[ωB97M-V/SMD//B3LYP-D4] formation of AsH3 and In(OH)3(H2O) from H2O and In(OH)2(AsH2)(H2O) in aqueous solution, undissociated species, c = 1 mol/L, pure H2O as implicit solvent only (remark: checked against only a few measurements): Gibbs free energy of reaction at 25 °C = 39.3 kJ/mol, ΔE_elec of reaction = 62.0 kJ/mol
[r2SCAN-D4/SMD//B3LYP-D4] formation of SiH3(NH2) and SiF(OH)2(NHSiH3) from HF and Si(OH)2(NHSiH3)2 in aqueous solution, undissociated species, c = 1 mol/L, pure H2O as implicit solvent only (remark: checked against only a few measurements; the continuum hydrates HF too weakly): Gibbs free energy of reaction at 25 °C = -76.9 kJ/mol
[ωB97M-V/SMD//B3LYP-D4] aqueous reaction HF + H16O2Si10 (SMILES O[Si]1(O)[SiH]2[SiH2][SiH]3[SiH2][SiH]([SiH2]2)[SiH2][SiH]1[SiH2]3) → H17FO2Si10 (SMILES O[Si](O)(F)[SiH]1[SiH2][SiH]2[SiH2][SiH2][SiH2][SiH]([SiH2]2)[SiH2]1), undissociated species, c = 1 mol/L, pure H2O as implicit solvent only (remark: checked against only a few measurements; the continuum hydrates HF too weakly): Gibbs free energy of reaction at 25 °C = -111.2 kJ/mol, ΔE_elec of reaction = -145.4 kJ/mol
[r2SCAN-D4/SMD//B3LYP-D4] formation of SiH3(NH2) and SiCl(OH)3 from H2O and SiCl(OH)2(NHSiH3) in aqueous solution, undissociated species, c = 1 mol/L, pure H2O as implicit solvent only (remark: checked against only a few measurements): Gibbs free energy of reaction at 25 °C = -37.3 kJ/mol